Computed values

Crystal  Space group  Case  Theory  Remark  Result
the aqueous oxidation of the Si-C bond of Si(OSiH3)2(OH)-CH3 (a cluster model of a low-k organosilicate) by H2SO5  -  3 further explicit waters, etchant at 1 mol/L, its parts already together, multistep oxidation  ωB97M-V/C-PCM//B3LYP-D4  this method missed its lab check; B3LYP-D4 and ωB97M-V disagree, so the saddle may be misplaced; probably too high, as this functional overestimates saddles with a long O-O bond  Gibbs energy barrier at 25 °C (largest rise from the reactants or any minimum reached first) 174.6 kJ/mol; log10 of the Eyring rate per bond in s⁻¹ (25 °C, 1 mol/L of preassociated etchant) -17.8
W₅Si₃  I4/mcm  W₅Si₃-type crystal, [001] tensile test, cell otherwise free to relax  RPBE  past the first instability in r2SCAN  true tensile stress (at 7.5% tensile strain) 16.1 GPa; true tensile stress (at 10% tensile strain) 19.5 GPa; true tensile stress (at 12.5% tensile strain) 21.7 GPa; true tensile stress (at 15% tensile strain) 23.2 GPa; true tensile stress (at 17.5% tensile strain) 24.6 GPa; true tensile stress (at 20% tensile strain) 25.7 GPa